B2 TaW; the Boltzmann equation for a metal (on r²SCAN's electron-phonon coupling, with PBEsol's spin-orbit correction); conduction-electron mean free path at room temperature calculated with r2SCAN plus any correction for spin-orbit interaction 10.2 nm; ρph(300 K) from r2SCAN with any SOC correction 7.19 μΩ-cm; line resistivity at 8 nm linewidth and 300 K (square cross-section, r2SCAN with any spin-orbit coupling correction) 16.3 μΩ-cm; Drude scattering time τ at room temperature 11.0 fs; ρ_max/ρ_min over directions (r2SCAN, SOC-corrected where applicable) 1.00; electrical resistivity due to phonon scattering at room temperature in the direction of highest conductivity (r²SCAN plus any spin-orbit coupling correction) 7.19 μΩ-cm
tetragonal Y8Ge5As (space group I-4, No. 82); phonons alone in r²SCAN, at 300 K; conduction-electron mean free path at room temperature calculated with r2SCAN plus any correction for spin-orbit interaction 4.5 nm; ρph(300 K) from r2SCAN with any SOC correction 224.98 μΩ-cm
tetragonal MoPd8 (space group I4/mmm, No. 139); phonons alone in r²SCAN, at 300 K; conduction-electron mean free path at room temperature calculated with r2SCAN plus any correction for spin-orbit interaction 7.9 nm; ρph(300 K) from r2SCAN with any SOC correction 17.28 μΩ-cm
cubic PtCu7 (space group Fm-3m, No. 225); the Boltzmann equation for a metal (on r²SCAN's electron-phonon coupling, with PBEsol's spin-orbit correction); conduction-electron mean free path at room temperature calculated with r2SCAN plus any correction for spin-orbit interaction 35.1 nm; ρph(300 K) from r2SCAN with any SOC correction 3.58 μΩ-cm; line resistivity at 8 nm linewidth and 300 K (square cross-section, r2SCAN with any spin-orbit coupling correction) 18.2 μΩ-cm; Drude scattering time τ at room temperature 40.1 fs; ρ_max/ρ_min over directions (r2SCAN, SOC-corrected where applicable) 1.00; electrical resistivity due to phonon scattering at room temperature in the direction of highest conductivity (r²SCAN plus any spin-orbit coupling correction) 3.58 μΩ-cm